DFT results

When Pd5 Pt4 Si4 (I4/m) is calculated with r2SCAN, the compression modulus is 196 GPa.
When SmTiGe (P4/nmm) is calculated with r2SCAN, the orbital-resolved DOS at E$_F$ for Sm 5d (eV⁻¹ per Sm atom) is 0.70, the orbital-resolved DOS at E$_F$ for Ti 3d (eV⁻¹ per Ti atom) is 0.88, the orbital-resolved DOS at E$_F$ for Ge 4s (eV⁻¹ per Ge atom) is 0.008 and the orbital-resolved DOS at E$_F$ for Ge 4p (eV⁻¹ per Ge atom) is 0.10.
When NiH$_2$P$_2$O$_6$·6H$_2$O (P2$_1$/c) is calculated with r2SCAN+U+rVV10, the average Bader charge of Ni is 1.42 e, the average Bader charge of H is 0.64 e, the average Bader charge of P is 3.05 e and the average Bader charge of O is -1.37 e.
When Al2 Ge2 Mg1 Sr1 (P$\bar{3}$m1) is calculated with r2SCAN, the absorptive part of the interband relative permittivity at 0.5 eV is 43, the absorptive part of the interband relative permittivity at 0.75 eV is 24, the absorptive part of the interband relative permittivity at 1 eV is 19, the absorptive part of the interband relative permittivity at 1.25 eV is 13, the absorptive part of the interband relative permittivity at 1.5 eV is 20 and the absorptive part of the interband relative permittivity at 2 eV is 23.
When CaMg9Rh2 (I41/amd) is calculated with r2SCAN, the absorptive part of the interband relative permittivity at 0.5 eV is 151, the absorptive part of the interband relative permittivity at 0.75 eV is 81, the absorptive part of the interband relative permittivity at 1 eV is 38, the absorptive part of the interband relative permittivity at 1.25 eV is 26, the absorptive part of the interband relative permittivity at 1.5 eV is 19 and the absorptive part of the interband relative permittivity at 2 eV is 14.
When lutetium hydride oxide (F$\bar{4}$3m) is calculated with r2SCAN, the hull distance is 0.0 meV/atom, the cohesive energy per atom is 5.64 eV atom⁻¹ and the D$_{calc}$ is 9.37 g/cc.
When O1 P1 Tb1 Zn1 (R$\bar{3}$m) is calculated with r2SCAN, the atomic volume is 17 A^3/atom.
When Ag1 Au1 Br2 (C2/m) is calculated with HSE06, the computed band gap E$_g$ is 2.8 eV.
We ran r2SCAN on Al2 Sc5 Sn1 (I4/mcm) (remark: metallic, and in good metals electrons carry most of the heat) and found that its bulk/shear modulus ratio is 1.57, its longitudinal wave velocity is 5.97 km s⁻¹, its sound velocity v$_T$ (shear mode) is 3.50 km s⁻¹, its average elastic wave velocity v$_m$ is 3.88 km s⁻¹, its Debye temperature is 413 K and its minimum lattice thermal conductivity is 0.92 W/m·K.
We ran r2SCAN on Ca1 Ga6 Sc2 (Immm) and found that its mean imaginary part of the interband dielectric function from 800 to 2500 nm is 16.
When C14H12N2O2 (P21/c) is calculated with r2SCAN+rVV10 shifted to the HSE06 gap, the n(589 nm) at 24° from c is 1.97, the n$_b$(589 nm) is 2.15 and the refractive index at 589 nm for light polarized at 37° to a is 2.44.
When La3Y4Ag (P4/mmm) is calculated with r2SCAN, the unscreened Drude plasma energy is 2.98 eV, the lowest of the three principal unscreened plasma energies is 1.21 eV, the lowest-energy plasmon is 10.68 eV, the plasmonic quality factor −ε$_1$/ε$_2$ at 633 nm is 0.25, the solar energy absorption of an opaque layer is 40 % and the daylight transmittance of a 10 nm film is 25 %.
When Au2 Bi1 Ga1 (R$\bar{3}$m) is calculated with r2SCAN, the Bi 6s orbital occupancy per atom is 1.9, the centroid of the occupied Bi 6s PDOS (E$_F$ = 0) is -10.90 eV, the Bi 6p orbital occupancy per atom is 3.1 and the centroid of the occupied Bi 6p PDOS (E$_F$ = 0) is -3.17 eV.
We ran r2SCAN on Ge3 O1 Zr5 (P6$_3$/mcm) and found that its ħω_p is 2.99 eV, its Fermi velocity v$_F$ (rms) is 3.52 ×10⁵ m/s, its bulk resistivity × electron mean free path is 22.5 ×10⁻¹⁶ Ω m², its ω$_p$,min is 2.38 eV, its maximum plasma frequency is 3.94 eV and its best-axis ρλ is 14.5 ×10⁻¹⁶ Ω m².
When N1 Sb1 Zr6 (R$\bar{3}$) is calculated with r2SCAN, the resistivity × MFP, worst axis is 31.6 ×10⁻¹⁶ Ω m².
When Mg1 Pd2 Sn1 (P4/mmm) is calculated with r2SCAN, the unscreened Drude plasma energy is 7.35 eV, the lowest of the three principal unscreened plasma energies is 6.99 eV, the lowest-energy plasmon is 11.55 eV, the plasmonic quality factor −ε$_1$/ε$_2$ at 633 nm is 1.3, the solar energy absorption of an opaque layer is 30 % and the daylight transmittance of a 10 nm film is 50 %.